[HSE06 hybrid DFT] Ag2PdF4 in P21/c, (010) surface, 4.4 Å film (remark: doubtful: it includes the strain energy of another functional's geometry): surface energy = 0.26 J/m2
[DFT-LDA] (110) MnAu2Ga surface in Fm-3m, 8.9 Å film (remark: doubtful: it includes the strain energy of another functional's geometry): surface energy = 1.23 J/m2
[HSE06 hybrid DFT] TiRh5Zn2 in I4/mmm, (100) surface, 3.9 Å film (remark: doubtful: it includes the strain energy of another functional's geometry): surface energy = 2.24 J/m2
[DFT-LDA] SrCaAg in C2/m, (110) surface, 16.1 Å film (remark: doubtful: it includes the strain energy of another functional's geometry): surface energy = 0.86 J/m2
[MACE-MPA-0 (machine-learned potential)] Sr3Co2O4Cl2 in I4/mmm, (101) surface, 7.6 Å film: surface energy = 0.69 J/m2
[PET-OMAD-S (machine-learned potential)] (10-10) Cd3SSe2 surface in P63mc, 11.0 Å film: surface energy = 0.31 J/m2
[r2SCAN meta-GGA] (11-20) Hf4GeC2P surface in P-6m2, 5.0 Å film: surface energy = 2.40 J/m2
[r2SCAN meta-GGA] (100) 3C-SrIrO3 surface, 11.2 Å film (remark: doubtful: the cells may differ in a second way, such as a distortion that only some of them made, so their differences needn't come from the stated change): surface energy = 1.34 J/m2
[r2SCAN meta-GGA] (101) Mg3Au2In surface in P4/mmm, 12.5 Å film: surface energy = 0.94 J/m2
[r2SCAN meta-GGA] (101) SrRuGa surface in P4/nmm, 3.8 Å film: surface energy = 1.10 J/m2
[r2SCAN+rVV10] (100) Ni2Si surface in P4/nmm, 15.3 Å film: surface energy = 2.30 J/m2
[HSE06 hybrid DFT] (100) Rh3CuGa4 surface in I4/mmm, 6.0 Å film (remark: doubtful: it includes the strain energy of another functional's geometry): surface energy = 1.43 J/m2